DFT results

formula	symmetry	case	functional	remark	result
PtCoO₂ (platinum cobalt oxide)	R3̄m, rhombohedral	pressure: 10 GPa	r²SCAN	-	density of states within about 0.2 eV of the Fermi level 0.124 states/eV per atom
Ag8Al	I4/mmm	-1.5% biaxial strain in the (110) plane	LDA	-	density of states within about 0.2 eV of the Fermi level 0.282 states/eV per atom
Hf₂ZrN (hafnium zirconium nitride)	Cmmm, orthorhombic	[010] axis strained uniaxially by -1.2%	optB88-vdW	-	density of states within about 0.2 eV of the Fermi level 0.448 states/eV per atom; mean Fermi velocity 3.967 10⁵ m/s
CoMn₃Ni₄ intermetallic	P4/mmm, tetragonal	-	PBEsol+SOC	not the ground state	density of states within about 0.2 eV of the Fermi level 1.346 states/eV per atom; largest spin moment on one atom 1.731 μB; largest orbital moment on one atom, in size 0.079 μB
VCo3Ga4	P4/mmm	-	LDA	-	density of states within about 0.2 eV of the Fermi level 0.610 states/eV per atom
Sc3Au2Zn3	P-62m	-	GGA-PBEsol	-	density of states within about 0.2 eV of the Fermi level 0.765 states/eV per atom
MnFePd intermetallic	I4mm, tetragonal	-	EV93	not the ground state	density of states within about 0.2 eV of the Fermi level 0.607 states/eV per atom; mean Fermi velocity 3.282 10⁵ m/s; spin polarisation near the Fermi level -51.37 %; largest spin moment on one atom 3.540 μB
GaAl3N3P	Cm	+3% biaxial strain in the (010) plane	M11-L	-	density of states within about 0.2 eV of the Fermi level 0.064 states/eV per atom
TiVSi (titanium vanadium silicide)	P4/nmm, tetragonal	+2% uniaxial deformation along [100], cell otherwise fixed	HSE	-	density of states within about 0.2 eV of the Fermi level 0.429 states/eV per atom; energy relative to the unstrained cell 3.123 meV/atom; uniaxial stress, positive in tension 3.603 GPa
NbTaAl intermetallic	Imma, orthorhombic	-	GGA-PBEsol	-	density of states within about 0.2 eV of the Fermi level 0.736 states/eV per atom; shear modulus (Hill average) 90.66 GPa; Young's modulus (Hill average) 231.2 GPa; Poisson's ratio (Hill average) 0.275; longitudinal speed of sound in a polycrystal 5.503 km/s; transverse speed of sound in a polycrystal 3.066 km/s
SrTi₂Ir₃ intermetallic	P4/mmm, tetragonal	at the lattice parameters of LaTi₂Ir₃	LAK	-	density of states within about 0.2 eV of the Fermi level 0.550 states/eV per atom
KLiBe₂Sb₂ (potassium lithium beryllium antimonide)	P3̄m1, trigonal	at the lattice parameters of KLiBe₂As₂	mBEEF	-	density of states within about 0.2 eV of the Fermi level 0.055 states/eV per atom
Cu3Si	I4/mmm	-	LDA	-	density of states within about 0.2 eV of the Fermi level 0.221 states/eV per atom; mean Fermi velocity 9.137 10⁵ m/s
ScBiS2	C2/c	-2.4% uniaxial strain along [010]	HSE	-	density of states within about 0.2 eV of the Fermi level 0.127 states/eV per atom; uniaxial stress, positive in tension -2.202 GPa
PbGe (lead germanide)	Cm, monoclinic	at the lattice parameters of SnGe	HSE03	-	density of states within about 0.2 eV of the Fermi level 0.292 states/eV per atom
PtAu2Cu4	I4/mmm	-	LDA (VWN)	-	density of states within about 0.2 eV of the Fermi level 0.322 states/eV per atom
W2IrPt	I4/mmm	-	OFR2	-	density of states within about 0.2 eV of the Fermi level 0.584 states/eV per atom; mean Fermi velocity 5.190 10⁵ m/s; energy relative to the Pmm2 structure 48.81 meV/atom
Hf₄AlC₂Te	P6̄m2, hexagonal	-	HSE	-	density of states within about 0.2 eV of the Fermi level 0.152 states/eV per atom
Ti₃MoAl₄ intermetallic	C2, monoclinic	-	r2SCAN+SOC	-	density of states within about 0.2 eV of the Fermi level 0.794 states/eV per atom
YSi2	P6/mmm	+2.4% shear strain between [0001] and [1-100]	HSE	-	density of states within about 0.2 eV of the Fermi level 0.576 states/eV per atom; mean Fermi velocity 6.781 10⁵ m/s; energy relative to the unstrained cell 1.347 meV/atom; shear stress 1.044 GPa
TaRu₃Al₂ intermetallic	P4/mmm, tetragonal	-	HISS	-	density of states within about 0.2 eV of the Fermi level 0.212 states/eV per atom; shear modulus (Hill average) 147.2 GPa; Young's modulus (Hill average) 369.9 GPa; elastic constant C11 502.4 GPa; elastic constant C12 132.6 GPa; elastic constant C13 134.3 GPa
MnFe2Si	Fm-3m	+1.5% uniaxial strain along [001]	AM05	-	density of states within about 0.2 eV of the Fermi level 0.976 states/eV per atom; mean Fermi velocity 1.342 10⁵ m/s; spin polarisation near the Fermi level 97.20 %; largest spin moment on one atom 2.445 μB; energy relative to the unstrained cell 0.429 meV/atom; uniaxial stress, positive in tension 1.298 GPa
Ti₄PtZn intermetallic	Cmmm, orthorhombic	-	r²SCAN	-	density of states within about 0.2 eV of the Fermi level 0.821 states/eV per atom
Cu3Ni	Pmm2	on the lattice of Cu3Al	GGA-PBEsol	-	density of states within about 0.2 eV of the Fermi level 0.495 states/eV per atom; mean Fermi velocity 4.528 10⁵ m/s; Drude plasma energy (mean over directions) 5.412 eV; resistivity times mean free path, ρλ (mean over directions) 9.136 10⁻¹⁶ Ω m²
Pt₂SiGe₃	P3m1, trigonal	at the lattice parameters of Sn₂SiGe₃	LDA	doubtful: a control may not isolate what it is meant to, or may not be quite as described	density of states within about 0.2 eV of the Fermi level 0.429 states/eV per atom
MnGa intermetallic	Cmcm, orthorhombic	+1.2% shear, axes [100] and [010]	r²SCAN	-	density of states within about 0.2 eV of the Fermi level 0.537 states/eV per atom; mean Fermi velocity 5.193 10⁵ m/s; spin polarisation near the Fermi level -46.89 %; largest spin moment on one atom 3.565 μB; energy relative to the unstrained cell 0.235 meV/atom; shear stress 0.418 GPa
LaFeGa₅ intermetallic	P4/mmm, tetragonal	-	HSE03	not the ground state; doubtful	density of states within about 0.2 eV of the Fermi level 0.360 states/eV per atom; shear modulus (Hill average) 56.51 GPa; Young's modulus (Hill average) 138.9 GPa; elastic constant C11 166.4 GPa; elastic constant C12 36.08 GPa; elastic constant C13 52.57 GPa
LaCuSb (lanthanum copper antimonide)	I4₁md, tetragonal	-	MS-PBEl	-	density of states within about 0.2 eV of the Fermi level 0.665 states/eV per atom
SrPtGe₂Si	I4mm, tetragonal	-	HSE	-	density of states within about 0.2 eV of the Fermi level 0.293 states/eV per atom
HfVW₂ intermetallic	Cmmm, orthorhombic	-	GGA-PBEsol	-	density of states within about 0.2 eV of the Fermi level 0.985 states/eV per atom; mean Fermi velocity 4.131 10⁵ m/s; shear modulus (Hill average) 74.76 GPa; Young's modulus (Hill average) 201.5 GPa; Drude plasma energy (mean over directions) 6.381 eV; resistivity times mean free path, ρλ (mean over directions) 6.885 10⁻¹⁶ Ω m²
Pt₂Ag₅ intermetallic	C2/m, monoclinic	-	r2SCAN+rVV10	-	density of states within about 0.2 eV of the Fermi level 0.296 states/eV per atom
CuAl intermetallic	P2/m, monoclinic	-	r²SCAN	-	density of states within about 0.2 eV of the Fermi level 0.302 states/eV per atom; Drude plasma energy (mean over directions) 6.827 eV; resistivity times mean free path, ρλ (mean over directions) 10.41 10⁻¹⁶ Ω m²